DFT results

Q: What does LDA give for Ca<sub>6</sub>AlGa<sub>3</sub>As<sub>8</sub> [No. 1]?
A: The ΔH<sub>f</sub> is -0.9 eV per atom.